Simulation summary

Nb3In intermetallic (space group P4/mmm, tetragonal), gallium incorporated on the indium sublattice, 1 of 8 replaced by optB88-vdW → average DOS within approximately ±0.4 eV of the Fermi level 0.690 states/eV per atom
AsCNbZr (space group P-3m1, trigonal), neutral arsenic on the carbon site (next to 6 Nb), 32-atom simulation cell by MS0 → average DOS within approximately ±0.4 eV of the Fermi level 0.253 states/eV per atom
Sr3PdGa3 intermetallic (space group P-1, triclinic), neutral palladium vacancy defect, 28-atom simulation cell by DFT (PBEsol) → average DOS within approximately ±0.4 eV of the Fermi level 0.720 states/eV per atom
Ge2Pd4Si2Zr3 (space group C2/m, monoclinic) by vdW-DF3-opt2 → average DOS within approximately ±0.4 eV of the Fermi level 0.383 states/eV per atom
Mg15Y intermetallic (space group P-6m2, hexagonal), lithium incorporated on the magnesium sublattice (site 5 of 5), 1 of 30 replaced by HSE06 hybrid DFT → average DOS within approximately ±0.4 eV of the Fermi level 0.402 states/eV per atom
ordered AgSbSe2.5S0.5 (space group Cm, monoclinic) by HSE06 hybrid DFT → average DOS within approximately ±0.4 eV of the Fermi level 0.354 states/eV per atom
tantalum tungsten telluride (Ta4WTe10) (space group Cm, monoclinic), bromine incorporated on the tellurium sublattice (site 5 of 10), 1 of 30 replaced by SG4 → average DOS within approximately ±0.4 eV of the Fermi level 0.598 states/eV per atom
Zr3TaWC5 (space group R3m), Hf substituting for Zr (site 3 of 3), 1 in 12 by mBEEF → average DOS within approximately ±0.4 eV of the Fermi level 0.213 states/eV per atom
Ag7HgAl4 intermetallic (space group C2/m, monoclinic), large pair separation by rev-vdW-DF2 → average DOS within approximately ±0.4 eV of the Fermi level 0.258 states/eV per atom
ZrVNi intermetallic (space group Amm2, orthorhombic), neutral vanadium on the nickel site (next to 2 Ni, 4 V and 6 Zr), 36-atom simulation cell by r2SCAN meta-GGA → average DOS within approximately ±0.4 eV of the Fermi level 1.115 states/eV per atom
TaV2Ru intermetallic (space group F-43m, cubic) by OFR2 → average DOS within approximately ±0.4 eV of the Fermi level 0.781 states/eV per atom
Ir4O19PW4 (space group Cm, monoclinic) by LAK → average DOS within approximately ±0.4 eV of the Fermi level 0.286 states/eV per atom
barium gallium silicide (BaGa3Si) (space group I4mm, tetragonal), neutral gallium vacancy defect (5-fold site), 45-atom simulation cell by BEEF-vdW → average DOS within approximately ±0.4 eV of the Fermi level 0.291 states/eV per atom
magnesium vanadium oxide (MgV2O4) (space group Imma, orthorhombic), aluminum incorporated on the magnesium sublattice, 1 of 4 replaced by BEEF-vdW → average DOS within approximately ±0.4 eV of the Fermi level 0.361 states/eV per atom, degree of spin polarisation around EF 97.07 %, total spin magnetic moment of the cell 17 Bohr magnetons, largest single-site spin moment (m_max) 2.095 Bohr magnetons
Zn7Ga3 intermetallic (space group P-1, triclinic) by DFT (PBEsol) → average DOS within approximately ±0.4 eV of the Fermi level 0.275 states/eV per atom
magnesium antimonide (Mg15Sb) (space group P-6m2, hexagonal) by mBEEF → average DOS within approximately ±0.4 eV of the Fermi level 0.370 states/eV per atom
C8MoSi7 (space group I-4m2, tetragonal), antimony incorporated on the silicon sublattice (site 1 of 2), 1 of 14 replaced by DFT (PBEsol) → average DOS within approximately ±0.4 eV of the Fermi level 0.255 states/eV per atom, total spin magnetic moment of the cell 0.000 Bohr magnetons, largest single-site spin moment (m_max) 0.000 Bohr magnetons
rhodium platinum antimonide (RhPt3Sb8) (space group R-3, rhombohedral) by r2SCAN meta-GGA → average DOS within approximately ±0.4 eV of the Fermi level 0.361 states/eV per atom
W6IrAl intermetallic (space group Pm-3, cubic) by DFT-LDA → average DOS within approximately ±0.4 eV of the Fermi level 0.776 states/eV per atom
Ni5Al intermetallic (space group Cmmm, orthorhombic), gallium incorporated on the aluminum sublattice, 1 of 6 replaced by DFT (PBEsol) → average DOS within approximately ±0.4 eV of the Fermi level 1.230 states/eV per atom, degree of spin polarisation around EF -24.79 %, total spin magnetic moment of the cell 7.293 Bohr magnetons, largest single-site spin moment (m_max) 0.273 Bohr magnetons
V3Mo4 intermetallic (space group R-3, rhombohedral), rhenium incorporated on the molybdenum sublattice (next to 2 Mo and 6 V), 1 of 16 replaced by r2SCAN meta-GGA → average DOS within approximately ±0.4 eV of the Fermi level 0.665 states/eV per atom
perovskite calcium ferrate(IV) (space group Pnma, orthorhombic), neutral oxygen vacancy defect (4-fold site), 40-atom simulation cell by r2SCAN meta-GGA (remark: doubtful: the cells may differ in a second way, such as a distortion that only some of them made, so their differences needn't come from the stated change) → average DOS within approximately ±0.4 eV of the Fermi level 0.196 states/eV per atom, degree of spin polarisation around EF -29.23 %
rhodium aluminum germanide (RhAl6Ge2) (space group P31m, trigonal), neutral aluminum vacancy defect (11-fold site), 54-atom simulation cell by DFT (PBEsol) → average DOS within approximately ±0.4 eV of the Fermi level 0.239 states/eV per atom
titanium vanadium chromium carbide (Ti3V2CrC6) (space group C2/m, monoclinic), hafnium incorporated on the titanium sublattice (site 1 of 2), 1 of 6 replaced by DFT (PBEsol) (remark: doubtful) → average DOS within approximately ±0.4 eV of the Fermi level 0.413 states/eV per atom, degree of spin polarisation around EF 0.17 %, total spin magnetic moment of the cell 0.114 Bohr magnetons, largest single-site spin moment (m_max) 0.768 Bohr magnetons